Calculated properties

CoBi2FeO6 [#12] was studied in PBEsol, where its volume equals 11.1 Å³/atom. LaLuAl2O6 [#121] (+3% biaxial strain in the (001) plane, other dimensions held) was studied in PBE, where its CBM effective mass equals 0.86 m_0. Within PBE, a freestanding sheet of AuHO2 (remark: doubtful) is found to have a lattice parameter a of 3.081 Å. Within CHGNet 0.3.0 (machine-learned potential), InGaO3 [#148] (-0.5% biaxial strain in the (0001) plane) is found to have a strain energy of 0.500 meV/atom and an average in-plane stress (σxx + σyy)/2 (tensile > 0) of -1.421 GPa.